{"formula": "Y4PAsBi2", "sg": "P2/m", "xc": "DFT-r2SCAN", "avg. NN distance at the Y site (6 neighbors) [Å]": 3.019}
{"formula": "YAsS2", "sg": "Cm", "xc": "DFT-PBEsol", "avg. NN distance at the Y site (6 neighbors) [Å]": 2.708}
{"formula": "ordered Y2S2.5Te0.5", "sg": "C2/m", "xc": "DFT-r2SCAN", "avg. NN distance at the Y site (6 neighbors) [Å]": 2.827}
{"formula": "InN4Sc2Y", "sg": "Cm", "xc": "DFT-r2SCAN", "avg. NN distance at the Y site (6 neighbors) [Å]": 2.364}